DFT results

diindium pentatelluride in I4/m, tetragonal; r2SCAN+rVV10 and r2SCAN; frequency of the most intense Raman mode: 97 cm-1; strongest Raman peak area as % of total spectral area: 49; scattering efficiency of the strongest Raman-active phonon: 42000 ×10⁻⁹ per cm per sr; Raman efficiency summed over all modes: 85000 ×10⁻⁹ per cm per sr; average electronic contribution to the dielectric constant: 12.40
Ba2GeAs2 in P2_1/c, monoclinic, CB electrons; r2SCAN+SOC (remark: The undoped crystal's own electrons and holes change the coefficient by 10 μV/K or more up to 10¹⁸ per cm³ at 600 K and up to 10¹⁹ at 900 K, and the second set's often at heavier doping and lower temperature too. Those values hang on the gap, and on giving electrons and holes the same relaxation time. r2SCAN usually makes a gap too narrow. HSE06 gives these bands a gap of 0.91 eV); peak τ-scaled power factor σS²/τ at room temperature: 13 ×10¹⁰ W/(m K² s); peak τ-scaled power factor σS²/τ at 600 K: 24 ×10¹⁰ W/(m K² s); peak τ-scaled power factor σS²/τ at 900 K: 31 ×10¹⁰ W/(m K² s)
tin niobate in R3, rhombohedral, CB electrons; r2SCAN+SOC (remark: The electrons are so heavy that they may hop rather than move in bands, which the calculation assumes); Seebeck coefficient at room temperature and a carrier concentration of 1e+18 cm⁻³: -744 μV K⁻¹; Seebeck coefficient at room temperature and a carrier concentration of 1e+19 cm⁻³: -546 μV K⁻¹; Seebeck coefficient at room temperature and a carrier concentration of 1e+20 cm⁻³: -346 μV K⁻¹; Seebeck coefficient at room temperature and a carrier concentration of 1e+21 cm⁻³: -136 μV K⁻¹
GdVO3 in Pc, monoclinic; r2SCAN+U; spontaneous polarisation: 57.3 μC cm⁻²; ferroelectric switching barrier (upper bound): 16.5 meV per atom